With HSE06, we obtain for vanadium substituting for Al in AlN (aluminum nitride) (charge 0, spin 1, about C3v symmetry, nucleus: N with 3 Al at 1.88 Å and 1 V at 2.01 Å, 2.01 Å from the atom with the most spin) a ¹⁴N HFC principal value Aii (lowest in magnitude) of -2.46 MHz, a nitrogen-14 hyperfine interaction tensor eigenvalue with the middle absolute value of -2.46 MHz, a ¹⁴N HFC tensor principal value of greatest magnitude of -3.78 MHz and a core polarisation term of the ¹⁴N isotropic HFCC of -0.07 MHz.
With HSE06, we obtain for a N antisite on the B site in zinc blende BN (charge -1, spin 1/2, about Cs symmetry, nucleus: N with 2 N at 1.43 Å, part of the defect, 1.9 Å from the atom with the most spin) a ¹⁴N HFC principal value Aii (lowest in magnitude) of 272 MHz, a nitrogen-14 hyperfine interaction tensor eigenvalue with the middle absolute value of 278 MHz, a ¹⁴N HFC tensor principal value of greatest magnitude of 331 MHz and a core polarisation term of the ¹⁴N isotropic HFCC of -14.4 MHz.